GGA-PBE gives ordered In0.5Ga1.5O3 in Cm, no. 8 a shortest bond length from Ga to its first coordination sphere of 1.843 Å and a longest Ga–X distance (X = first-shell neighbor) of 2.145 Å.
GGA-PBEsol predicts that Ga2Li2Sr in I4/mmm, no. 139 (+2% (001) biaxial strain) (remark: doubtful) has a shortest bond length from Ga to its first coordination sphere of 2.411 Å.
r²SCAN predicts that ordered Ga0.125Al0.875P in Pm, no. 6 has a shortest bond length from Ga to its first coordination sphere of 2.367 Å and a longest Ga–X distance (X = first-shell neighbor) of 2.375 Å.
GGA-PBEsol gives C2GaV in P3m1, no. 156 (ε_biax = +3.6% in the (0001) plane, all other strains zero) (remark: doubtful) a shortest bond length from Ga to its first coordination sphere of 2.057 Å and a longest Ga–X distance (X = first-shell neighbor) of 2.136 Å.
GGA-PBE predicts that beta-gallium oxide has a shortest bond length from Ga to its first coordination sphere of 1.860 Å and a longest Ga–X distance (X = first-shell neighbor) of 2.111 Å.
GGA-PBE predicts that a two-dimensional (2D) nanosheet of ordered In0.5Ga0.5S (uniaxial ε = +0.5% along the shortest lattice translation) (remark: doubtful) has a shortest bond length from Ga to its first coordination sphere of 2.335 Å.
GGA-PBE predicts that GaAlN2O8 in C2 has a shortest bond length from Ga to its first coordination sphere of 1.871 Å and a longest Ga–X distance (X = first-shell neighbor) of 1.928 Å.